Computed values

HiPr-amd adsorbed on Al/Cu-terminated η2-CuAl(001) (axes b < c < a), HiPr-amd: N,N'-diisopropylacetamidine
functional: optB88-vdW//rev-vdW-DF2
remark: the same calculation in rev-vdW-DF2 missed its lab check on binding energies
harmonic free energy of adsorption at 10 Pa (200 °C): -0.61 eV
harmonic free energy of adsorption at 10 Pa (300 °C): -0.27 eV
harmonic free energy of adsorption at 10 Pa (400 °C): 0.05 eV

Na_i in amorphous Pd80Si20, starting positions at the largest voids, after relaxation, mean over sites
functional: r2SCAN
remark: a learned potential made the glass
Bader charge of Na (at rest): 0.77 e
Bader volume of Na (at rest): 7.1 Å³
magnetic moment of Na (at rest): 0 μB
distance from Na to its nearest atom (at rest): 2.58 Å

amorphous SiO2 containing 1.4 free OH per nm², ligand transfer O* + BBr3 → O-BBr2* + Br*, which hands Br to a top Si atom (originally bonded to 4 O), cell area 1.45 nm²
functional: ωB97M-V//r2SCAN+rVV10 with a CCSD(T) cluster correction
remark: not checked against measurements; one patch of a glass that a learned potential made; the site is in a strained three-membered ring; the surface is metastable, as it has a lower form
activation barrier (from the adsorbed state): 0.39 eV
transition-state energy (relative to the separated reactants): -0.18 eV
reverse barrier: 1.76 eV
overall barrier (largest rise from any state to a later one): 0.39 eV

hexagonal BN, (Si(B) + Si(B)) complex, at the measured lattice, charge +1, spin 1/2, about C1 symmetry, nucleus: N with 2 B at 1.43 Å and 1 Si at 1.69 Å, 1.69 Å from the atom with the most spin
functional: r2SCAN on HSE06 geometries
quadrupole coupling eQVzz/h of ¹⁴N: -1.18 MHz
net spin on the atom (in its Voronoi cell): 0.057 electrons

pristine Al(111) slab, band of the rock of CH3 bonded to N (the 3rd highest in wavenumber of 4 such; 2 modes per cell) at the reacting site after the step SiMe3(NMe2) → SiMe3* + NMe2*, simulation cell of 1.1 nm²
functional: PBEsol
remark: not checked against measurements; the product may have lower forms
infrared intensity (per cell, field normal to the surface): 0.0 km/mol

amorphous gallium zinc oxide with an atomic Ga:Zn ratio of 1:1, Zn atom (bonded to 4 O; 2.87 Å from the defect) at an O vacancy holding two H (charge 0; as two H on metals; the missing O was bonded to 2 Ga and 1 Zn; nearest metals Ga at 1.8 Å, Ga at 1.9 Å, Zn at 2.4 Å, Zn at 2.6 Å and Ga at 3.4 Å)
functional: r2SCAN
remark: such values missed their lab check; a learned potential made the glass; includes a lasting rearrangement of the glass; the sign means little, as η is near 1
quadrupole coupling C_Q of ⁶⁷Zn: -36.4 MHz
field-gradient asymmetry η: 1

amorphous In-Ga oxide (In:Ga = 2:1), In atom (neighbours O at 2.12, 2.17, 2.20, 2.23 and 2.48 Å; H at 1.83 Å; nearest metal In at 3.23 Å; 1.83 Å from the defect) at interstitial H (charge -1; as H on metal; nearest metals In at 1.8 Å, In at 2.0 Å, In at 3.0 Å, In at 3.4 Å and Ga at 3.5 Å)
functional: r2SCAN ΔSCF
remark: not checked against measurements; a learned potential made the glass; usually not the lowest form at this charge; includes a lasting rearrangement of the glass; without the cell's charged background, about 0.2 eV higher per unit of positive charge
core-level In 3d binding-energy shift (relative to its element's mean in the defect-free film): 0.15 eV

cubic ordered ZnSe0.25S0.75 (space group P-43m, No. 215), Al(Zn), ordered alloy, at the chemical-potential limit that minimizes the defect formation energy, μ_Al = -0.28 eV and μ_Zn = 0 eV referenced to the elements
functional: r2SCAN with HSE06 band edges + a hydrogenic model with r2SCAN's band mass
remark: not checked against measurements
formation energy with Fermi level at valence band top (charge 0): 1.21 eV

oxygen vacancy near the interface between HfO2 and In-terminated InP(001), 0.3 Å into the amorphous HfO2 from interface 1, the upper cation-terminated (001) face of InP against HfO2, at a site bonded to 1 Hf + 2 In
functional: HSE06
remark: one site in one model; includes a wider rearrangement of the stack; not converged with the cell's size; a lower structure may be missing; this method missed its lab check
effective correlation energy U (charge +1): -1.18 eV

the gas-phase dissociation Ta(SH)5 → Ta(SH)4 + SH
functional: CCSD(T)//ωB97X-D3(BJ)
remark: not checked against measurements
bond dissociation energy at 0 K: 2.57 eV

4H-SiC, Mo(i), 4H polytype, charge +2, spin 1, about Cs symmetry, nucleus: C with 4 Si at 1.86 to 2.07 Å and 1 Mo at 2.13 Å, 2.13 Å from the atom with the most spin
functional: DD-PBE0 on HSE06 geometries
remark: the ground state is unsure
isotropic ¹³C hyperfine coupling a: 1.35 MHz
axial ¹³C hyperfine coupling b (A∥ = a + 2b): -3.81 MHz
net spin on the atom (in its Voronoi cell): 0.179 electrons

SiH4(ads) → SiH3(ads) + H(ads) on WSi2(112) (tetragonal, Si termination, O precoverage 14.5 nm⁻²), A = 1.24 nm²
functional: harmonic transition-state theory on RPBE//rev-vdW-DF2
remark: the layer has a lower arrangement that the search missed; the barrier may be too high, as the path starts above the reactants' lowest state; the surface itself rearranges; the layer rearranges into a higher form than its reference, and a lower one may exist; may include a further rebuilding of the surface
log10 of the reaction probability per collision from the gas (300 °C, if the layer doesn't block it): -26.4